1. ordered In0.125Al0.875N (space group Cm), Ce(Al) defect, atomically ordered alloy, substitution at the 2a Wyckoff site, 4 neighbouring N atoms, average site–N distance 1.91 Å: DD-RSH-CAM nearest-neighbour distance dNN of Ce (neighbour: N), charge +1 2.14 Å, off-center distance of the Ce dopant, charge state +1 0.05 Å, nearest-neighbour distance dNN of Ce (neighbour: N), charge 0 2.26 Å, off-center distance of the Ce dopant, charge state 0 0.04 Å